harmonic transition-state theory on rev-vdW-DF2 predicts that HCO* dissociation to CH* + O* on O/Mo(110) with an initial coverage of 10.7 O atoms/nm² (surface cell area 1.12 nm²) (remark: this method missed its lab check on clean surfaces' barriers; the layer has a lower arrangement that the search missed; the barrier may be far too high, as the path may not begin at the reactant's lowest pose) has a log₁₀ of the forward rate constant kf (s⁻¹) at 200 °C of -0.3, a log₁₀ of the forward rate constant kf (s⁻¹) at 300 °C of 2.0, a log₁₀ of the forward rate constant kf (s⁻¹) at 400 °C of 3.6 and a log10 of the reverse rate constant in s⁻¹ at 300 °C, per site at unit coverages of -10.1. RPBE ΔSCF on r²SCAN+rVV10 geometries gives a surface Ni atom (bonded to H and 5 Si, and to Si of the adsorbate; 0.2 Å above the adsorbate-free surface's top heavy atom) beside intact adsorbed SiH4 on clean (010) face of orthorhombic NiSi (Pnma, shortest axis b) (areal coverage of 0.89 per square nanometer) (remark: its lab check passed, but had no case like this; the thin slab distorts; the surface is metastable, as it has a lower form; its calibration, in a metal, may not carry over; at best metastable, as a reacted form is lower) a BE(Ni 2p3/2) relative to the Fermi edge with single-line experimental calibration of 853.20 eV.